Computed values

Q: What does RPA@r2SCAN give for NiZr<sub>2</sub>Si in Amm2, No. 38?
A: The energy difference ΔE with respect to the Pmma ordered configuration is -70.75 meV atom⁻¹.

Task: estimate the PET-OMAD-S (machine-learned potential) result for V<sub>4</sub>TaZr in I-4m2, No. 119.
Answer: energy difference ΔE with respect to the Pmma ordered configuration 5.343 meV atom⁻¹

Q: What does WC give for Sc2CoNiZn2 in Pmna (remark: doubtful: it includes the strain energy of another functional's geometry)?
A: The energy difference ΔE with respect to the Pmma ordered configuration is -0.622 meV atom⁻¹.

Task: estimate the SevenNet-0 (machine-learned potential) result for UCaSi<sub>4</sub> in I-4m2, No. 119.
Answer: energy difference ΔE with respect to the Pmma ordered configuration -1.879 meV atom⁻¹